Mn2GaAl in P4/mmm by r2SCAN → largest spin moment within a sphere 3.30 μB, best other order less best altermagnet -46 meV per magnetic atom